{"formula": "O8 Si1 Zr3", "sg": "I4̄2m", "case": "neutral vacancy on the Zr sublattice (8-fold site), 24-atom simulation cell", "xc": "r2SCAN", "calculated maximum bandgap in the neighbourhood of the Fermi energy [eV]": 3.802, "calculated HOMO-LUMO gap [eV]": 0.000}
{"formula": "In6TaVO8", "sg": "Pmm2", "xc": "r2SCAN", "mean atomic volume [Å^3/atom]": 19.2}
{"formula": "Ni3Au2CuSn6", "sg": "P-3m1", "xc": "LDA", "density of states N(E) averaged over approximately E_F ± 0.4 eV [states/eV per atom]": 0.445}
{"formula": "Ba2 O6 Y1 Zr1", "sg": "C2/m", "xc": "TASK", "density of states N(E) averaged over approximately E_F ± 0.4 eV [states/eV per atom]": 0.940}
{"formula": "GaBNP", "case": "Zn substituting for Ga in a sheet, 1 in 8", "xc": "PBEsol", "substitution energy E_sub [eV]": 1.31}
{"formula": "Nb5 Se4", "sg": "I4/m", "case": "Fe-for-Nb substitution (7-fold site), on 1 of 15 sublattice sites", "xc": "r2SCAN", "density of states N(E) averaged over approximately E_F ± 0.4 eV [states/eV per atom]": 0.500, "degree of spin polarisation around E_F [%]": -9.23, "M_tot per cell [Bohr magnetons]": 3.295, "highest spin moment of any atom [Bohr magnetons]": 2.976}
{"formula": "K1 O3 Ta1(0 1 0) surface", "sg": "C2/c", "case": "10.6 Å thick", "experiment": "bulk K1 O3 Ta1 (perovskite): band gap 3.5 eV (indirect)", "xc": "r2SCAN", "calculated electronic band gap [eV]": 3.80}
{"formula": "Ge1 Li2 Pb1 Se4(1 0 0) surface", "sg": "I4̄2m", "case": "3.4 Å thick", "xc": "HSE06", "calculated lowest direct bandgap [eV]": 2.581}